Simulation summary

Within r2SCAN molecular dynamics, the recoil ejection of Cl from the surface of amorphous SiO2 with free surface OH in reconstructed form, with HCl added at 0.7 per nm² (one trajectory with 6.906 eV imparted along the outward normal to Cl lying 0.33 Å below the uppermost atom and held to the surface by 1 Cl-Si bond, 1.45 nm² surface cell at 0 K) (remark: a learned potential made the glass) is found to have a magnetic moment within the Cl's atomic spheres (at 104.74 fs) of 0.54 μB.
Within r2SCAN molecular dynamics, the recoil ejection of Cl from the surface of reconstructed OH-terminated amorphous InGaZnO4 after addition of HCl at 3.4 per nm² (outermost Cl atom with 1 Cl-Zn bond to the surface, 5.656 eV recoil along the outward surface normal, 1.16 nm² cell, 0 K, single trajectory) (remark: the fragment may still share charge with the slab where its flight was stopped; a learned potential made the glass) is found to have a magnetic moment within the Cl's atomic spheres (at 10.3 fs) of 0.00 μB, a magnetic moment within the Cl's atomic spheres (at 19.3 fs) of 0.00 μB, a magnetic moment within the Cl's atomic spheres (at 29.8 fs) of 0.00 μB, a magnetic moment within the Cl's atomic spheres (at 41.8 fs) of 0.00 μB, a magnetic moment within the Cl's atomic spheres (at 56.8 fs) of 0.00 μB and a magnetic moment within the Cl's atomic spheres (at 71.8 fs) of 0.00 μB.